formula	symmetry	system	method	workfunction [eV]
RhCo₄	No. 166	(101̄1) facet, t_film = 4.4 Å	DFT-PBEsol	4.76
Heusler ScPd₂Sn	-	(110) facet, t_film = 4.6 Å	optB88-vdW	3.96